Within HSE06, AsBe2H2K in Cmcm is found to have a computed band gap of 3.12 eV.
Within r2SCAN, GaGe2Ni9 in P4/mmm is found to have a cell volume per atom of 11.0 Å³ per atom.